| compound | space group | theory | remark | result |
|---|---|---|---|---|
| La3CdAlS7 | P63 | r2SCAN | signs depend on the cell's orientation | e14 coefficient -0.01 C/m²; e15 coefficient 0.09 C/m²; e31 coefficient 0.04 C/m²; e33 coefficient -1.65 C/m² |
| Ti3Ni4Sb4 | I-42m, #121 | r2SCAN | - | elastic modulus c11 216 GPa; elastic modulus c12 83.7 GPa; elastic modulus c13 80.9 GPa; elastic modulus c33 209 GPa; elastic modulus c44 69.4 GPa; elastic modulus c66 74.0 GPa |
| BaPd(SO4)2 | C2/m | r2SCAN | - | average vibrational frequency of the barium atoms 88 1/cm; average vibrational frequency of the palladium atoms 186 1/cm; average vibrational frequency of the sulfur atoms 670 1/cm; average vibrational frequency of the oxygen atoms 507 1/cm |
| Zr6N | P-31m, #162 | r2SCAN | - | F_vib(50 K) 36 meV/atom; F_vib(100 K) 33 meV/atom; F_vib(200 K) 15 meV/atom; F_vib(298 K) -12 meV/atom; F_vib(600 K) -139 meV/atom; F_vib(1000 K) -366 meV/atom |